Calculated properties

Rb$_2$NaPaTe$_4$ (P2/m, No. 10) by r²SCAN+rVV10 → Rb-projected mean phonon frequency 73 cm^-1, Na-projected mean phonon frequency 133 cm^-1, Pa-projected mean phonon frequency 100 cm^-1, Te-projected mean phonon frequency 88 cm^-1
Ba$_2$NiUO$_6$ (Fm$\bar{3}$m, No. 225) by r²SCAN+U → one-dimensional rms displacement of Ba atoms at 298 K 0.085 Å, one-dimensional rms displacement of Ni atoms at 298 K 0.067 Å, one-dimensional rms displacement of U atoms at 298 K 0.057 Å, one-dimensional rms displacement of O atoms at 298 K 0.100 Å